Simulation summary

When CoMnF6 (P4/mmm) is calculated with r2SCAN+U, the max. atomic moment is 3.12 μ_B, the saturation magnetization is 0.77 T, the absolute spin polarisation at the Fermi level is 56 % and the ferromagnetic stabilization energy relative to the lowest competing magnetic order is 10 meV per magnetic atom.

We ran DFT-r2SCAN on Cu5ScS4 (P2/m) (no spin) and found that its ΔE_f is -0.69 eV per atom.

When Ni5O6 (C2/m) is calculated with r2SCAN+U, the max. atomic moment is 1.81 μ_B, the saturation magnetization is 0.00 T and the ferromagnetic stabilization energy relative to the lowest competing magnetic order is -74 meV per magnetic atom.

When RbGdF4 (P-6) is calculated with DFT-PBE, the mass per unit volume is 5.60 g/cc, the decomposition energy ΔE_d (compound minus competing phases) is 63 meV atom⁻¹ and the cohesive energy is 5.09 eV per atom.

When Li2CrVO4 (C2/m) is calculated with r2SCAN+U (remark: the magnetic order is undecided), the total magnetic moment per atom is 0.12 μ_B/atom.

When tetragonal zirconium oxide is calculated with DFT-r2SCAN, the computed V(dE_g/dV) is -0.77 eV, the hydrostatic pressure coefficient of E_g is 4.3 meV per GPa and the computed volume deformation potential of the minimum direct band gap is -1.05 eV.

When trimagnesium dinitride (Mg3N2) (R-3c) is calculated with DFT-PBE, the ΔE_f is -0.69 eV per atom. Experimentally, Mg3N2 (Ia-3) has a formation enthalpy of -461.8 kJ/mol (298 K).

We ran r2SCAN+U on LaCrMoO6 (C2/m) and found that its mass per unit volume is 5.54 g/cc and its decomposition energy ΔE_d (compound minus competing phases) is 34 meV atom⁻¹.